First-principles data

tetragonal GdNp$_{2}$O$_{2}$Se$_{3}$ [I4/mmm, #139] | r²SCAN | net magnetization: 0.0 μB per atom
orthorhombic Sc$_{12}$FeIn$_{3}$ [Cmmm, #65] | r²SCAN | net magnetization: 0.3 μB per atom
orthorhombic CuCdPtO$_{4}$ [Imma, #74] | r²SCAN | net magnetization: 0.0 μB per atom
YbPdBi [F-43m] | r2SCAN+rVV10 | net magnetization: 0.0 μB per atom
GeMoTe6 [C2/m] | r2SCAN+rVV10 | net magnetization: 0.1 μB per atom
rhombohedral TiTa$_{4}$ [R-3m, #166] | r²SCAN | net magnetization: 0.1 μB per atom
orthorhombic Y$_{2}$FeC$_{4}$ [Ibam, #72] | r²SCAN | net magnetization: 0.0 μB per atom
monoclinic Ba$_{4}$Au$_{2}$Zn [Cm, #8] | r²SCAN | net magnetization: 0.0 μB per atom
Yb2Ti2O7 [Fd-3m] | r²SCAN | net magnetization: 0.2 μB per atom
orthorhombic RbEuPO$_{4}$ [Pnma, #62] | r²SCAN | net magnetization: 1.0 μB per atom
orthorhombic MnFe$_{14}$Ir [Cmmm, #65] | r²SCAN | net magnetization: 2.6 μB per atom
rock-salt europium sulfide | r2SCAN+rVV10 | net magnetization: 3.5 μB per atom [measured: saturation moment per atom 3.44 μB (NaCl type, 0 K)]
rhombohedral nickel(III) sulfate [R-3, #148] | r2SCAN+U | net magnetization: 0.0 μB per atom
monoclinic Rb$_{2}$ScNp$_{3}$O$_{12}$ [C2/m, #12] | r2SCAN+U | net magnetization: 0.0 μB per atom
tetragonal Tl$_{4}$PuO$_{5}$ [I4/m, #87] | r2SCAN+U | net magnetization: 0.0 μB per atom
pyrochlore manganese pyroantimonate | r2SCAN+U | net magnetization: 0.0 μB per atom
cubic Ni$_{4}$Fe$_{4}$PdS$_{8}$ [F-43m, #216] | r²SCAN | net magnetization: 0.0 μB per atom
tetragonal NiIr [P4/nmm, #129] | r²SCAN | net magnetization: 0.0 μB per atom
Sc14ZrAl [Amm2] | r²SCAN | net magnetization: 0.1 μB per atom
monoclinic K$_{2}$NpI$_{4}$Cl$_{2}$ [C2/m, #12] | r2SCAN+U | net magnetization: 0.0 μB per atom
orthorhombic Mn$_{2}$NiPd$_{6}$ [Fmmm, #69] | r²SCAN | net magnetization: 0.0 μB per atom
tetragonal MgTi$_{2}$Co$_{2}$ [P4/mbm, #127] | r²SCAN | net magnetization: 0.0 μB per atom
Fe(NH3)2PO4 [P21/c] | r2SCAN+U | net magnetization: 0.0 μB per atom
monoclinic Rb$_{2}$YPaTe$_{4}$ [P2/m, #10] | r2SCAN+rVV10 | net magnetization: 0.0 μB per atom